Simulation summary

crystal & space group & case & functional & result \\
\hline
LaPtBiO6 & P312 & - & hybrid DFT (HSE06) & lowest optical phonon at the zone centre (negative if imaginary) 104.1 cm⁻¹ \\
wurtzite zinc telluride & P6₃mc & +2% (112̄0) biaxial strain & MACE-MPA-0 (machine-learned potential) & lowest optical phonon at the zone centre (negative if imaginary) 43.75 cm⁻¹ \\
trigonal ordered Cd₀.₃₇₅Hg₀.₆₂₅S₀.₇₅Se₀.₂₅ & P3m1 & - & DFT-PBEsol & lowest optical phonon at the zone centre (negative if imaginary) 14.30 cm⁻¹ \\
rhombohedral CdThNAs & R3̄m & ε_[112̄0] = +1.5%, uniaxial & DFT-PBEsol & lowest optical phonon at the zone centre (negative if imaginary) 60.61 cm⁻¹ \\
InGa2AlAs4 & Pmm2 & -1.6% biaxial strain in the (001) plane & DFT-PBEsol & lowest optical phonon at the zone centre (negative if imaginary) 50.11 cm⁻¹ \\
orthorhombic In₃SbP₃As & Amm2 & - & DFT (r2SCAN) & lowest optical phonon at the zone centre (negative if imaginary) 15.83 cm⁻¹ \\
orthorhombic YCaC₄ & Cmmm & ε_[001] = +1%, uniaxial & DFT (r2SCAN) & lowest optical phonon at the zone centre (negative if imaginary) 100.5 cm⁻¹ \\
Ba3SSe2 & P-3m1 & - & PET-MAD-S 1.6 (machine-learned potential) & lowest optical phonon at the zone centre (negative if imaginary) 60.20 cm⁻¹; mean lattice thermal conductivity at 300 K 4.721 W/(m K); lattice thermal conductivity across the c axis at 300 K 4.823 W/(m K); lattice thermal conductivity along the c axis at 300 K 4.518 W/(m K); mean lattice thermal conductivity at 300 K with a single isotope of each element 4.780 W/(m K) \\
monoclinic ordered Au₂Sn₀.₅Si₀.₅Bi₂ & Pm & (001) biaxial strain, ε∥ = +1.5%, ε⊥ = 0 & DFT-PBEsol & lowest optical phonon at the zone centre (negative if imaginary) 12.44 cm⁻¹ \\
rhombohedral ordered Cd₀.₂₅Zn₀.₇₅S₀.₅Te₀.₅ & R3m & - & Stillinger-Weber (force field) & lowest optical phonon at the zone centre (negative if imaginary) 44.39 cm⁻¹ \\
rhombohedral In₂Ga₃N₃Bi₂ & R3m & - & DFT (r2SCAN) & lowest optical phonon at the zone centre (negative if imaginary) -30.32 cm⁻¹ \\
monoclinic aluminium orthophosphate & P2₁ & (001) biaxial strain, ε∥ = +2.4%, ε⊥ = 0 & DFT-PBEsol & lowest optical phonon at the zone centre (negative if imaginary) -30.67 cm⁻¹ \\
Rh2O3(II)-type gallium sesquioxide & - & uniaxial strain ∥ [001]: +2%, transverse dimensions constant & hybrid DFT (HSE06) & lowest optical phonon at the zone centre (negative if imaginary) 132.3 cm⁻¹ \\
tetragonal BiMgCaH & P4/nmm & - & DFT (LDA) & lowest optical phonon at the zone centre (negative if imaginary) 65.51 cm⁻¹ \\
hexagonal MoTi₃N₄ & P6̄m2 & - & PET-OMAD-S (machine-learned potential) & lowest optical phonon at the zone centre (negative if imaginary) 254.3 cm⁻¹ \\
tetragonal AuNbTi & P4/nmm & - & DFT-PBEsol & lowest optical phonon at the zone centre (negative if imaginary) 82.93 cm⁻¹ \\